Calculated properties

Hf2ScKO6 in Amm2 by revPBE -> calculated smallest direct gap 3.655 eV